DD-RSH-CAM predicts that Fe replacing Ga in alpha-Ga2O3 [No. 167] (remark: less sure for a partly filled d or f shell; the host's gap may be too wide; this method missed its lab check) has an E(-/0) - E_VBM of 5.11 eV and an E_CBM - E(-/0) of 0.79 eV. In the lab, Ga2O3 (β, C2/m) shows a defect level below the conduction band of 0.8 eV (single crystal, for Fe, acceptor, Fe on Ga site, E2 electron trap, approximate).
DD-RSH-CAM gives Ga replacing Zn in ZnTe (remark: spin-orbit coupling matters here, and is left out; this method missed its lab check) an E(-/+) - E_VBM of 2.01 eV and an E_CBM - E(-/+) of 0.80 eV.
HISS predicts that Sc on Hf's site in monoclinic HfO2 [P21/c] (net spin 1 μB at charge 0 and 0 μB at charge -1) (remark: the same atoms are lower as another defect; this method missed its lab check) has an E(-/0) - E_VBM of 1.11 eV and an E_CBM - E(-/0) of 5.46 eV.
r²SCAN+rVV10 gives h-BN (monolayer, freestanding) with C_B and an adjacent H adatom (remark: the carrier is lower when delocalised; one charge is never the lowest in HSE06 (negative U); such values missed their lab check) an E(0/+) - E_VBM of -1.00 eV and a (+1/0) charge transition level relative to the vacuum level of -7.04 eV.
DD-r²SCAN predicts that Nb replacing Si in alpha-quartz SiO2 [No. 154] (total magnetization (μB): 1 for q = 0, 2 for q = -1) has an E(-/0) - E_VBM of 8.25 eV and an E_CBM - E(-/0) of 2.33 eV.
r²SCAN with HSE06 band edges predicts that interstitial Si in rhombohedral YOF [R-3m] (remark: a lower state may be missing; the host's gap may be too narrow) has an E(0/2+) - E_VBM of 4.78 eV and an E_CBM - E(0/2+) of 1.86 eV.
HSE gives the O–O complex (O_i–O_i) in ordered Hf0.5Zr0.5O2 [No. 7] (ordered alloy, ground-state structure in each charge state) (remark: not checked against measurements) an E(0/2+) - E_VBM of 1.09 eV, a pressure coefficient of ε(+2/0) − EV of -16 meV/GPa and a pressure dependence of the (+2/0) level depth below EC, d(EC − ET)/dP of 27 meV/GPa.
r²SCAN+rVV10 predicts that Sn on W's site beside a vacancy of S in free-standing monolayer 2H-WS2 (remark: such values missed their lab check) has an E(2-/-) - E_VBM of 2.10 eV, an E_CBM - E(2-/-) of -0.13 eV and a (-1/-2) charge transition level relative to the vacuum level of -3.85 eV.
HSE gives the Sn–vacancy complex (Sn_Ga–v_O) in InGaZnO4 [No. 10] (cation-ordered structure, O site coordinated by 2 Ga + 2 Zn (mean distance 1.99 Å), total magnetic moment 1 μB for q = +2 and 0 μB for q = +1) (remark: one charge is never the lowest (negative U); the pair isn't bound at some charges) an E(+/2+) - E_VBM of 1.00 eV and an E_CBM - E(+/2+) of 2.02 eV.
r²SCAN predicts that Ru interstitial in hydrogenated amorphous silicon carbonitride (a-SiCN:H, 39 at.% H) (ensemble mean over amorphous models, lowest-energy site in each) (remark: not checked against measurements; the glass is a bond-switching model) has an E(+/2+) - E_VBM of 0.56 eV, an E(0/+) - E_VBM of 0.93 eV and an E(-/0) - E_VBM of 2.65 eV.
r²SCAN with HSE06 band edges gives Re replacing Si in alpha-Si3N4 (6c site, 4-fold coordinated by nitrogen, average site–N distance 1.74 Å) (remark: spin-orbit coupling matters here, and is left out; less sure for a partly filled d or f shell; the host's gap may be too narrow) an E(+/2+) - E_VBM of 0.73 eV, an E_CBM - E(+/2+) of 5.40 eV, an E(0/+) - E_VBM of 2.61 eV, an E_CBM - E(0/+) of 3.52 eV, an E(-/0) - E_VBM of 3.71 eV and an E_CBM - E(-/0) of 2.42 eV.
DD-RSH-CAM gives Cd replacing C in 4H-SiC [No. 186] (substitutional site 2b, coordination number 4 with Si ligands, mean bond length at the site 1.88 Å) (remark: a charge may not be stable) an E(2-/-) - E_VBM of 3.17 eV and an E_CBM - E(2-/-) of 0.17 eV.